First-principles data

1. pristine Ir(111), ordered monolayer of the thiol C6H6S (R-SH → RS* + ½ H2, R = phenyl), surface density 5.24 molecules per nm², 2 in each cell: rev-vdW-DF2 (remark: this kind of calculation missed its lab check; such changes were mostly too negative) work function change upon coating -2.63 eV
2. SiHCl2 adsorbed on Si-terminated MnP-type RhSi(011) (axes b < a < c) precovered with 4.4 PF3 per nm², periodic surface cell of 1.58 square nanometres: RPBE//rev-vdW-DF2 (remark: the same calculation in rev-vdW-DF2 missed its lab check on clean surfaces; an adsorbed state may be short-lived) adsorption energy penalty vs. the clean surface (positive = weaker binding) 2.08 eV
3. initially bare tetragonal SrTiO3(001), TiO2-ended, after replacing 9.9 O per nm² by S, reaction O(surface) + H2S(g) → S(surface) + H2O(g), in-plane supercell area: 1.21 nm2: HSE06//r2SCAN+rVV10 (remark: not checked against measurements; a rebuilt layer, which a real surface needn't reach) average reaction energy from zero to this coverage 0.01 eV, mean energy change of the reaction on going from 7.4 nm⁻² to this coverage -0.06 eV
4. monoclinic ZrO2 [P21/c], Cl on O's site next to Ta on Zr's site, charge 0, spin 1, on the O site with 3 Zr at a mean 2.09 Å, about C1 symmetry, nucleus: Zr with 6 O at 2.03 to 2.26 Å and 1 Cl at 2.61 Å, 3.63 Å from the atom with the most spin: PBEsol on HSE06 geometries net spin within the atom's Voronoi cell 0.015 electrons
5. hydroxylated monoclinic HfO2 (-111) facet with 2.3 terminal OH and 2.3 μ-OH groups per nm², C atom (in C5CrO5; bonded to O and Cr; C-O 1.15 Å, C-Cr 1.84 Å) of the adsorbed product of the step Cr(CO)6 → Cr(CO)5* + CO, areal coverage of 0.76 per square nanometer: r2SCAN on r2SCAN+rVV10 geometries (remark: the product may have lower forms) C Bader charge (ground state) 0.89 e
6. Ga-Zn-O in the amorphous phase (Ga:Zn at. ratio 1:5), O atom (bonded to 1 Ga and 2 Zn; 2.70 Å from the defect) at an O vacancy with one H 2.3 Å away (charge -1; as H on metal; the missing O was bonded to 1 Ga and 3 Zn; the metals nearest to the vacant site are Zn at 1.3 Å, Ga at 1.5 Å, Zn at 2.0 Å, Zn at 2.4 Å and Zn at 3.5 Å): LAK on r2SCAN geometries (remark: such values missed their lab check; a learned potential made the glass; metals trap two of the electrons, and in HSE06 such forms are almost never as stable as charge +1) NQCC C_Q for ¹⁷O 4.82 MHz
7. anatase TiO2(101) fluorinated to 10.3 F per nm², reaction Ti* + 4 F* + SiH4(g) → Ti vacancy + TiHF3(g) + SiH3F(g) at a top Ti atom (originally bonded to 4 O and 2 F), in-plane supercell area: 1.16 nm2: RPBE//r2SCAN+rVV10 (remark: r2SCAN+rVV10 missed its lab check on which materials etch) overall reaction energy per removed atom 2.11 eV
8. amorphous multicomponent oxide with In, Ga and Zn cations in a mole ratio of 1:2:1, O atom (bonded to 1 In and 2 Ga at 1.82 to 2.04 Å), pristine structure from quench run 8: LAK on r2SCAN geometries (remark: such values missed their lab check; a learned potential made the glass; the sign means little, as η is near 1) NQCC C_Q for ¹⁷O -3.45 MHz
9. first-order saddle point on the gas-phase protolysis pathway from In(CH3)2(OH) + H2O to In(CH3)(OH)2 + CH4, singlet pathway: ωB97X-D3(BJ) bond-breaking In···C distance 2.38 Å, MBO of the breaking In–C bond 0.55, bond-breaking H···O distance 1.25 Å, MBO of the breaking H–O bond 0.44, length of the forming In–O bond 2.17 Å, MBO(In···O) for the bond being formed 0.53
10. A-type lanthana, La-site Si next to an O interstitial, charge -1, on the O site with 4 La at 2.37 to 2.45 Å, atom: O with 1 Si at 1.63 Å and 3 La at 2.49 to 2.62 Å, part of the defect: HSE06 ΔSCF on r2SCAN geometries (remark: such values missed their lab check) O 1s XPS chemical shift vs. the mean of all oxygen sites in the defect-free crystal 0.36 eV
11. hydroxylated rutile SnO2(110) with 4.7 on-top OH and 4.7 bridging OH per square nanometre, reaction O-H* + TiCl4 → O-TiCl3* + HCl (first ligand exchange), 1.29 nm² simulation cell: HSE06-D3(BJ)//r2SCAN+rVV10 (remark: not checked against measurements; includes a rearrangement after desorption; sensitive to the slab's thickness) desorption energy of the gas-phase product -0.03 eV
12. titanium-doped 2H-MoS2 (P63/mmc) at a doping level of 7.7×10²⁰ atoms/cm³ (4.17% Mo-site substitution), layered crystal in bulk form, neutral dopant superlattice, r2SCAN+rVV10 cell parameters of the undoped host, SOC excluded: LAK on r2SCAN+rVV10 geometries (remark: not checked against measurements; its carriers just fill a band of the ordered array, and might be free in a random alloy) dopant-induced VB edge shift (host-core reference) 0.150 eV, valence-band-edge spectral weight after doping 88 %, fraction of the valence band edge state on titanium 4.0 %, doping-induced conduction band edge shift (aligned at the host cores) 0.054 eV, spectral weight retained by the conduction band edge 95 %, fraction of the conduction band edge state on titanium 0.4 %
13. zinc blende Si0.5Ge0.5, Si-site Ni, an ordered alloy, charge -1, spin 1/2, about Cs symmetry, nucleus: Si with 4 Ge at 2.40 to 2.42 Å, 3.74 Å from the atom with the most spin, mean of 2 alike: HSE (remark: not the lowest state that a search found; not HSE06's ground state; the isotropic part lacks core polarization) Fermi-contact hyperfine coupling a for silicon-29 -19.2 MHz, silicon-29 dipolar hyperfine coupling constant (A∥ − A_iso)/2 -1.76 MHz
14. shorted capacitor of tetragonal (P4mm) BaTiO3 (001) between Ru(0001) electrodes, 11 cation planes thick, ending in BaO, hcp Ru strained to fit the film, single domain: LDA on r2SCAN+rVV10 geometries (remark: not checked against measurements; an interface reacted) out-of-plane electric field E_film (negative if opposed to the polarization P) 0.5 MV/cm
15. Si-Ge bond oxidation in SiGe (modeled as a Si(OH)F2-GeH3 cluster) by peracetic acid (PAA) in aqueous solution, reactants plus 3 explicit H2O, etchant conc. 1 M, multistep oxidative route: B3LYP-D4/C-PCM (remark: this method missed its lab check; ωB97M-V's barriers for Ge and SiGe are far above those from measured etch rates) Gibbs free energy increase at 25 °C between the two points that define the ωB97M-V barrier 38.8 kJ mol⁻¹
16. bare Ta(110), reaction Me* → CH2* + H* (ligand's decomposition on a metal; following CH4 → Me* + H), 1.23 nm² cell: transition-state theory on rev-vdW-DF2//r2SCAN+rVV10 base-10 logarithm of the barrier-crossing rate constant in s⁻¹ at 100 °C 8.8, base-10 logarithm of the barrier-crossing rate constant in s⁻¹ at 200 °C 9.6, base-10 logarithm of the barrier-crossing rate constant in s⁻¹ at 300 °C 10.1, base-10 logarithm of the barrier-crossing rate constant in s⁻¹ at 400 °C 10.5
17. Rh (rhodium metal) [#225], constant hydrostatic P = 4 GPa, tension ∥ [111], other σij relaxed, σ and ε referenced to the state under P alone: r²SCAN (remark: run without spin, though a magnetic state lies lower at the highest stress; past the first instability in r2SCAN) minimum acoustic wave modulus ρv_min² (10% strain in tension) 50.4 GPa, minimum acoustic wave modulus ρv_min² (17.5% strain in tension) 2.0 GPa
18. hexagonal boron nitride, B-site C next to N-site C, at the measured lattice, charge -1, spin 1/2, about C2v symmetry, nucleus: B with 3 N at 1.44 to 1.46 Å, 4.35 Å from the atom with the most spin: PBEsol on HSE06 geometries a_iso(¹¹B) 1.06 MHz, ¹¹B anisotropic hyperfine constant b (A∥ = a + 2b) 0.90 MHz, ¹¹B quadrupolar coupling constant CQ 3.34 MHz, net spin within the atom's Voronoi cell 0.013 electrons
19. V_Ga near the interface of HfO2 with the (0001) face of GaN, 3.5 Å deep into the GaN at interface 1 (Ga-face (0001) GaN vs HfO2), site with 4 N neighbours, Fermi energy at the GaN VBM, α-Ga as the Ga reservoir: HISS (remark: one site in one model; a broken-symmetry spin state; a hybrid's energy for a metal is a doubtful reference; not checked against measurements) formation energy (q = 0) 7.50 eV
20. substitutional Al on the Si site near the Si(001) surface covered with Si4O5N2, 1.5 Å from interface 2 in a-Si4O5N2, coordinated by 1 N and 3 O: r²SCAN (remark: one site in one model; shallow levels aren't counted) single stable charge state over the full range of EF in the Si gap -1 e
21. reaction Al(N(CH3)2)(Cp)* → Al(Cp)* + N(CH3)2* on Al-terminated D023-ZrAl3(110): r2SCAN+rVV10//rev-vdW-DF2 (remark: this method puts whole depositions too far uphill) surface reaction energy ΔE, each adsorbate in its own cell -0.18 eV
22. Ga-N bond breaking by H2O in the water-solvated GaF2(H2O)-NHGa(OH)2(H2O) cluster model of GaN, +3 explicit H2O, pure H2O, hydrolysis: LC-ωPBE-D3(BJ)/SMD//B3LYP-D4 (remark: this method missed its lab check; includes the metal's uptake of water; the metal may hold too few waters; forms with a further bridge, which can be much lower, were left out) Gibbs free energy of the reactant complex relative to the separated reactants at 25 °C -3.8 kJ mol⁻¹, G(TS) − ΣG(isolated reactants) for Ga–N bond cleavage at 25 °C 53.4 kJ mol⁻¹, Gibbs free energy of the product complex relative to the separated reactants at 25 °C -18.3 kJ mol⁻¹
23. beta-gallium(III) oxide, O-site N next to Li in an interstitial position, charge +1, spin 1/2, on the O site with 3 Ga at a mean 1.87 Å, about C1 symmetry, nucleus: O with 3 Ga at 1.84 to 1.96 Å, 2.69 Å from the atom with the most spin: HSE p-orbital spin population in the atom's PAW sphere 0.042 electrons
24. OH/H-terminated Si(100)-(2×1) (one of each per dimer, all OH on the same side of the dimer row), band of the O-H stretch of OH bonded to Si (one mode per cell) at the reacting site before the step O-H* + O-MoO2Cl* → (O)2MoO2* + HCl (earlier: MoO2Cl2 binds at O-H and loses Cl as HCl), slab model with a cell area of 1.2 nm²: rev-vdW-DF2 harmonic wavenumber 3659 cm^-1
25. third transition state in the aqueous cleavage of the Si-O bond of Si(OH)3-OB(OH)3⁻ (a cluster model of borosilicate glass) by H3PO4 with H3O⁺, 3 further explicit waters, etchant at 1 mol/L, its parts already together, associative path; at this point: Si-O breaks: B3LYP-D4/C-PCM Si–O distance to the leaving group 2.192 Å, magnitude of the imaginary vibrational frequency 103 cm^-1
26. MgSiO3 (amorphous), one He atom, at the minimum-energy site of one simulation cell, centre 2.35 Å from the closest atom of the guest-free glass, closest contact He···Mg = 2.35 Å: r2SCAN+rVV10 (remark: not checked against measurements; a learned potential made the glass) E_sol (vs. free gas, < 0 if bound) 0.03 eV, change in zero-point energy on dissolution 0.04 eV
27. In-Ga-O in the amorphous phase (In:Ga at. ratio 1:1), O atom (bonded to 1 In and 2 Ga; 3.78 Å from the defect) at interstitial H (charge -1; as H on metal; nearest metals In at 1.8 Å, In at 2.1 Å, Ga at 2.7 Å, In at 3.2 Å and Ga at 3.4 Å): r²SCAN (remark: such values missed their lab check; a learned potential made the glass; usually not the lowest form at this charge; includes a lasting rearrangement of the glass) NQCC C_Q for ¹⁷O 5.43 MHz, asymmetry parameter of the nuclear quadrupole interaction 0.52
28. parallel bilayer of boron phosphide in Ab Ab stacking, stacking written from the bottom layer up, anion sites capitalized: optB86b-vdW (remark: not checked against measurements) energy relative to Ab Bc stacking 55.16 meV per unit cell, vertical distance between the nearest atomic planes of adjacent layers 4.072 Å
29. ordered Hf0.5Zr0.5O2 [#7], O-site C, O site, CN = 2 Hf + 2 Zr, ⟨d⟩ = 2.19 Å, M = 1 μB (q = +3) and 0 μB (q = +2): HSE (remark: it has rearranged away from the named sites) configuration-coordinate difference ΔQ between the q = +3 and q = +2 equilibrium geometries 3.12 amu^½ Å, maximum atomic displacement between charge states +3 and +2 0.18 Å
30. ZB indium phosphide, C in an interstitial position, 1×10^20 uncharged defects per cm³, each with 2 unpaired electrons: PBEsol (partly with r2SCAN force constants) + T-matrix and Boltzmann transport (remark: the same calculation in r2SCAN missed its lab check; leaves out scattering by the defect's spin or reorientation) phonon thermal conductivity at 300 K including only the defect's force-constant perturbation and not its mass 19.4 W/m-K
31. amorphous multicomponent oxide with In, Ga and Zn cations in a mole ratio of 1:4:1, O atom (of a hydroxyl; neighbours Ga at 1.97 Å (which has 5 O), In at 2.15 Å (6 O), Zn at 2.21 Å (5 O); H at 0.997 Å; 1.0 Å from the defect) at interstitial H (charge +1; as a hydroxyl; nearest metals Zn at 2.5 Å, Ga at 2.6 Å, In at 2.6 Å, Ga at 2.8 Å and Ga at 2.8 Å), broadening = 1 eV, energy calibrated to expt. ZnO peak: r2SCAN with a full core hole (remark: not checked against measurements; a learned potential made the glass; includes a lasting rearrangement of the glass) absolute height of the 1st of 2 peaks in the oxygen K-edge absorption spectrum 1.71 Mb, cross section at the 2nd of 2 maxima in the O K-edge NEXAFS 0.33 Mb
32. reaction Al(Me-amd)Cl2* → Al(Me-amd)Cl* + Cl* on Al/Cu-terminated η2-CuAl(001) (axes b < c < a), Me-amd: N,N'-dimethylacetamidinate: RPBE//rev-vdW-DF2 activation barrier relative to the adsorbed reactant 0.48 eV, TS energy vs. gas-phase reactant -0.11 eV